Computed values

| compound | system | functional | remark | shift of the vacuum level from the unmodified surface (against the potential deep in the slab) [eV] |
|---|---|---|---|---|
| Cl-substituted β-Si3N4(0001) (rearranged, initially clean, 4.0 N replaced per nm², 3 Cl per replaced N) | 1.50 nm² cell | HSE06//r2SCAN+rVV10 | a rebuilt layer, which a real surface needn't reach | 0.85 |
| hydroxylated low-quartz SiO2(0001) with 9.7 × 10^14 cm⁻² geminal silanols, after adsorbing 0.7 × 10^14 cm⁻² HF | 1.44 nm² cell | RPBE//r2SCAN+rVV10 | - | -0.25 |
| restructured pre-fluorinated wurtzite ZnO(10-10) carrying F, following adsorption of 0.7 HF nm⁻² | 1.34 nm² cell | HSE06//r2SCAN+rVV10 | a rebuilt layer, which a real surface needn't reach | -0.35 |
| Si(110)-H surface with 4.8 nm⁻² of additional adsorbed H on top of one H per top Si atom | 1.25 nm² cell | RPBE//r2SCAN+rVV10 | a rebuilt layer, which a real surface needn't reach; r2SCAN+rVV10 missed its lab check on level shifts | 0.06 |
| clean (10-10) surface of AlN following HCl adsorption to a coverage of 6.5 molecules/nm² | 0.93 nm² cell | rev-vdW-DF2//r2SCAN+rVV10 | - | 2.04 |
| structurally rearranged OH-functionalized amorphous Al2O3 surface following OH-to-Cl ligand exchange at 0.9 nm⁻² | 1.11 nm² cell | r2SCAN+rVV10 | one patch of a glass that a learned potential made | 0.31 |
| hydroxylated m-HfO2(001) (7.6 bridging OH nm⁻²) after exchange of 5.7 OH nm⁻² for F | 1.05 nm² cell | rev-vdW-DF2//r2SCAN+rVV10 | - | 0.87 |
| initially clean monoclinic ZrO2(-111) with 0.8 HBr per nm² adsorbed | 1.33 nm² cell | RPBE//r2SCAN+rVV10 | - | 0.20 |
| TiO2 (anatase) (101) surface, clean before treatment, with O loss of 1.7 atoms/nm² compensated by 2 F per lost O | 1.16 nm² cell | rev-vdW-DF2//r2SCAN+rVV10 | - | 0.69 |
| GaN(0001), with NH2 on three in four of the top Ga atoms and NH3 on the rest, after replacing 8.6 NH2 per nm² by F | 1.05 nm² cell | r2SCAN+rVV10 | the polar slab has an unscreened field | 2.01 |
| hydroxylated rutile SnO2(110), with 4.7 terminal OH and 4.7 bridging OH per nm², after replacing 0.8 OH per nm² by Cl | 1.29 nm² cell | rev-vdW-DF2//r2SCAN+rVV10 | sensitive to the slab's thickness | 0.18 |
| partially I-substituted Ge(111):H (one H per top Ge atom, 4.8 H nm⁻² exchanged for I) | 1.25 nm² cell | HSE06//r2SCAN+rVV10 | r2SCAN+rVV10 missed its lab check on level shifts | 0.80 |